DFT-r2SCAN predicts that VHfNbC3 (space group P3m1) has a unit cell dimension a of 3.147 angstrom, a c-axis length of 7.600 angstrom, a density of 9.128 g/cm³, a mean distance to the closest neighbouring atom of 2.189 angstrom and a shortest nearest-neighbor distance of 2.127 angstrom.